[r2SCAN with hybrid band edges] amorphous Zr0.7Sr0.3O1.7 on 4H-SiC (remark: a learned potential made the glass): ΔE_v (barrier for holes) = 2.159 eV
[r2SCAN+rVV10 with HSE06 band edges] Ti(10-10)/PbI2 monolayer junction (remark: the sheet didn't stay whole; this method failed a lab check: a barrier's change between two contacts, against spectra): E_F − E_v at the interface = 1.885 eV
[r2SCAN with HSE06 band edges] crystalline Zr3TiC4 in contact with a-Al2O3, with 2 interfacial O atoms per nm² (remark: a learned potential made the glass; doubtful): E_F − E_v at the interface = 4.808 eV
[r2SCAN with HSE06 band edges] crystalline RuTa in contact with a-Al2O3, with 2 interfacial O atoms per nm² (remark: a learned potential made the glass; doubtful): E_F − E_v at the interface = 4.06 eV